BiInO3 in Pnma, (100) surface
functional: r²SCAN
ionization potential (IP): 5.9 eV

Ru3O5(OH) in Pmn21
functional: r²SCAN
maximum local magnetic moment: 0.65 μ_B
net magnetization: 0.00 T
Fermi-level spin polarization magnitude: 0.00 %